Computed values

At the optB88-vdW level, VN (P-6m2, hexagonal) (with the lattice vectors of WN) shows a lowest zone-center optical phonon frequency (negative if imaginary) of 169.8 1/cm.